Calculated properties

HSE06 ΔSCF on r²SCAN+rVV10 geometries predicts that a C atom (in C6O5W; bonded to W, and to N of the surface) of reacted W(CO)6 (split into C6O5W (on Al and N) and O (on Al)) on bare AlN(10-10) (coverage 1.08 per nm²) (remark: its lab check passed, but had no case like this; other products may be lower; less sure, as electrons probably drifted into a level that the hole pulls down) has a C 1s BE (vs. E_vac of the adsorbate-free surface, one-point calibration to experiment) of 290.69 eV. PBEsol ΔSCF on r²SCAN+rVV10 geometries predicts that a C atom (in C6H16NSi; bonded to H, N and 2 C; one of 2 alike) of reacted SiH3(NiPr2) (split into C6H16NSi (on Hf and O) and H (on Hf)) on pristine (001) facet of m-HfO2 (areal coverage of 0.95 per square nanometer) (remark: its lab check passed, but had no case like this; the surface is metastable, as it has a lower form; other products may be lower) has a C 1s BE (vs. E_vac of the adsorbate-free surface, one-point calibration to experiment) of 291.29 eV. HSE06 ΔSCF on r²SCAN+rVV10 geometries predicts that a C atom (in a molecule with no bond to the surface; bonded to 2 H, N and C) of intact adsorbed HNEtMe on α-cristobalite SiO2(101) surface with 4.9 single silanol groups per nm² (areal coverage of 0.61 per square nanometer) (remark: its lab check passed, but had no case like this; at best metastable, as a reacted form is lower) has a C 1s BE (vs. E_vac of the adsorbate-free surface, one-point calibration to experiment) of 291.66 eV. HSE06 ΔSCF on r²SCAN+rVV10 geometries gives a C atom (in C6H8N, which has no bond to the surface; bonded to H and 2 C; one of 5 alike) of reacted aniline (turned into C6H8N (with H from the slab, with no bond to the surface)) on (0001) face of GaN with three quarters of its outermost gallium atoms bound to OH and the remainder to H2O (areal coverage of 0.95 per square nanometer) (remark: its lab check passed, but had no case like this; the slab has an unscreened polarization field; the surface is metastable, as it has a lower form; the slab's own field lowers the top's lines by roughly 0.2 eV against the substrate's; other products may be lower) a C 1s BE (vs. E_vac of the adsorbate-free surface, one-point calibration to experiment) of 290.36 eV. r²SCAN ΔSCF on r²SCAN+rVV10 geometries predicts that a C atom (in C13H17HfO; bonded to 3 H and O) of reacted Hf(MeCp)2Me(OMe) (split into C13H17HfO (on O) and CH3 (on Cu)) on clean Cu2O(111) (areal coverage of 0.81 per square nanometer) (remark: its lab check passed, but had no case like this; another termination may be more stable; the surface is metastable, as it has a lower form; includes a rearrangement of the slab; other products may be lower) has a C 1s BE (vs. E_vac of the adsorbate-free surface, one-point calibration to experiment) of 291.41 eV. RPBE ΔSCF on r²SCAN+rVV10 geometries gives a C atom (in C14H20HfO; bonded to 2 C and Hf, and to Mo of the surface) of reacted Hf(MeCp)2Me(OMe) (rearranged) on bare Mo(110) (coverage 0.65 per nm²) (remark: its lab check passed, but had no case like this; other products may be lower) a C 1s BE (vs. E_F, one-point calibration to experiment) of 283.25 eV. PBEsol ΔSCF on r²SCAN+rVV10 geometries predicts that a C atom (in CH4GaO; bonded to 3 H and Ga) of the adsorbed product of the step O-GaMe2* + H2O → O-GaMe(OH)* + CH4 (earlier: GaMe3 binds at O-H and loses Me as CH4) on hydroxylated (010) face of beta-Ga2O3 bearing 5.8 terminal and 5.8 bridging OH groups per square nanometer (areal coverage of 0.73 per square nanometer) (remark: its lab check passed, but had no case like this; the product may have lower forms) has a C 1s BE (vs. E_vac of the adsorbate-free surface, one-point calibration to experiment) of 289.47 eV. PBEsol ΔSCF on r²SCAN+rVV10 geometries predicts that a C atom (bonded to 3 F, and to Ti of the surface) of intact adsorbed CF3 on clean TiN(100) (areal coverage of 0.86 per square nanometer) (remark: its lab check passed, but had no case like this) has a C 1s BE (vs. E_F, one-point calibration to experiment) of 289.48 eV. PBEsol ΔSCF on r²SCAN+rVV10 geometries gives a C atom (bonded to 3 H and Ga; one of 3 alike) of intact adsorbed GaMe3 on (NH2 + H)/Si(100)-(2×1) (one pair per dimer, all NH2 on one side of the row) (areal coverage of 0.85 per square nanometer) (remark: its lab check passed, but had no case like this) a C 1s BE (vs. E_vac of the adsorbate-free surface, one-point calibration to experiment) of 287.45 eV. r²SCAN ΔSCF on r²SCAN+rVV10 geometries gives a C atom (in C2H6Ga; bonded to 3 H and Ga; one of 2 alike) of reacted GaMe3 (split into C2H6Ga (on Ge) and CH3 (on Si)) on clean Si0.5Ge0.5(100)-p(2×2) with buckled dimers (areal coverage of 0.82 per square nanometer) (remark: its lab check passed, but had no case like this; one random arrangement of the alloy; other products may be lower) a C 1s BE (vs. E_vac of the adsorbate-free surface, one-point calibration to experiment) of 288.78 eV. HSE06 ΔSCF on r²SCAN+rVV10 geometries predicts that a C atom (bonded to 3 F and C; one of 2 alike) of intact adsorbed hexafluoroacetylacetone (enol) on bare hexagonal La2O3(0001) (coverage 0.83 per nm²) (remark: its lab check passed, but had no case like this; a little less sure, as it converged slowly) has a C 1s BE (vs. E_vac of the adsorbate-free surface, one-point calibration to experiment) of 297.02 eV. HSE06 ΔSCF on r²SCAN+rVV10 geometries gives a C atom (in a molecule with no bond to the surface; bonded to H, 2 C and Ru; one of 8 alike) of intact adsorbed Ru(EtCp)2 on a-Si3N4 with 4.3 NH2/nm² and 4.3 NH/nm² (areal coverage of 0.86 per square nanometer) (remark: its lab check passed, but had no case like this; one small patch, and a learned potential made the glass; the surface is metastable, as it has a lower form) a C 1s BE (vs. E_vac of the adsorbate-free surface, one-point calibration to experiment) of 289.00 eV. PBEsol ΔSCF on r²SCAN+rVV10 geometries gives a C atom (in C2H6N; bonded to 3 H and N; one of 2 alike) of reacted Sn(NMe2)4 (split into C6H18N3Sn (on Cu) and C2H6N (on Cu)) on bare Cu(111) slab (areal coverage of 0.67 per square nanometer) (remark: its lab check passed, but had no case like this; other products may be lower) a C 1s BE (vs. E_F, one-point calibration to experiment) of 284.92 eV. r²SCAN ΔSCF on r²SCAN+rVV10 geometries predicts that a C atom (bonded to H, 2 C and Co; one of 5 alike) of intact adsorbed CoCp(CO)2 on bare Ge(100), with buckled dimers (p(2×2)) (coverage 0.78 per nm²) (remark: its lab check passed, but had no case like this; less sure, as electrons probably drifted into a level that the hole pulls down) has a C 1s BE (vs. E_vac of the adsorbate-free surface, one-point calibration to experiment) of 290.38 eV. PBEsol ΔSCF on r²SCAN+rVV10 geometries gives a C atom (bonded to H and 2 C; one of 5 alike) of intact adsorbed aniline on clean α-Al2O3(1-102) (areal coverage of 0.82 per square nanometer) a C 1s BE (vs. E_vac of the adsorbate-free surface, one-point calibration to experiment) of 290.28 eV. HSE06 ΔSCF on r²SCAN+rVV10 geometries gives a C atom (in C4H8O; bonded to 2 H and 2 C; one of 2 alike) of reacted butanal (turned into C4H9O2 (with OH from the slab, on Ti)) on hydroxylated anatase TiO2(001) at a terminal OH coverage of 4.7 nm⁻² (areal coverage of 0.78 per square nanometer) (remark: the real surface's full reconstruction is left out; other products may be lower) a C 1s BE (vs. E_vac of the adsorbate-free surface, one-point calibration to experiment) of 290.06 eV.